First-principles data

Compound	Space group	System	experiment	Functional	Remark	Surface energy [J/m2]
CsSi	Cmcm	(001) surface, 7.8 Å film	-	SCAN	doubtful: it includes the strain energy of another functional's geometry	0.3
W3GeSi5	Fmm2	(010) surface, 20.7 Å film	-	PET-OMat-S (machine-learned potential)	-	2.0
FeB-type titanium monosilicide	Pnma	(010) surface plane, thickness t = 3.6 Å	-	DFT (PBE)	doubtful: it includes the strain energy of another functional's geometry	2.0
WMo2	Fmmm	(010) surface, 4.5 Å film	-	MACE-MPA-0 (machine-learned potential)	-	2.7
galena (lead sulfide)	-	(110) surface plane, thickness t = 6.3 Å	-	DFT (PBEsol)	-	0.7
BaAgBi	P6₃/mmc	(112̄0) surface plane, thickness t = 4.9 Å	-	SevenNet-l3i5+D3(BJ) (machine-learned potential)	-	0.7
Mg₃SSeTe	Imm2	(100) surface plane, thickness t = 10.7 Å	-	DFT (PBEsol)	-	0.5
TiVO4	Cmmm	(010) surface, 6.6 Å film	-	r2SCAN meta-GGA	doubtful: it includes the strain energy of another functional's geometry	0.3
AlCu	C2/m	(100) surface plane, thickness t = 8.6 Å	-	DFT-LDA	doubtful: it includes the strain energy of another functional's geometry	1.2
Si₃C	R3m	(112̄0) surface plane, thickness t = 8.2 Å	-	DFT (PBEsol)	-	1.0
MgZnO₂	P3m1	(112̄0) surface plane, thickness t = 9.8 Å	-	DFT (PBEsol)	-	1.2
zinc-blende boron phosphide	F4̄3m	(110) surface plane, thickness t = 19.2 Å	-	PBE+D3(BJ)	doubtful: it includes the strain energy of another functional's geometry	2.4
indium niobate (InNbO₄)	P2/c	(001) surface plane, thickness t = 7.8 Å	-	MACE-MPA-0 (machine-learned potential)	-	1.1
Ba2YNbO6	Fm-3m	(110) surface, 12.0 Å film	-	SevenNet-0 (machine-learned potential)	-	1.1
Cu₃Zn₂	Immm	(001) surface plane, thickness t = 13.3 Å	-	DFT (PBE)	-	1.4
K₄ZnP₂	R3̄m	(112̄0) surface plane, thickness t = 11.3 Å	-	PBE+D3	doubtful: it includes the strain energy of another functional's geometry	0.4
alpha-quartz silica	P3₁21	(0001) surface plane, thickness t = 9.2 Å	SiO2 (quartz, P3121): mean surface energy = 0.78 J/m² (powder)	optB88-vdW	doubtful: it includes the strain energy of another functional's geometry	2.4
HfTaSi₂	R3̄m	(112̄0) surface plane, thickness t = 5.5 Å	-	DFT (PBE)	doubtful: it includes the strain energy of another functional's geometry	1.9
Fe₃Co	Cmmm	(010) surface plane, thickness t = 5.9 Å	-	DFT (PBEsol)	-	2.8
Ni2GeSi	P21/m	(010) surface, 10.1 Å film	-	LDA (VWN)	doubtful: it includes the strain energy of another functional's geometry	2.0
orthorhombic Ag₃Sn	-	(100) surface plane, thickness t = 9.5 Å	-	DFT (PBEsol)	-	0.8
C40 chromium disilicide	-	(0001) surface plane, thickness t = 8.5 Å	-	r2SCAN meta-GGA	doubtful: it includes the strain energy of another functional's geometry	2.0
Hf₂Ti₃N₅	Immm	(001) surface plane, thickness t = 15.3 Å	-	DFT (PBE)	doubtful: it includes the strain energy of another functional's geometry	2.9
2H-indium arsenide	-	(101̄0) surface plane, thickness t = 3.8 Å	InAs (F-43m): surface energy = 0.43 J/m² (single crystal, (110) face, indentation)	DFT (PBE)	-	0.3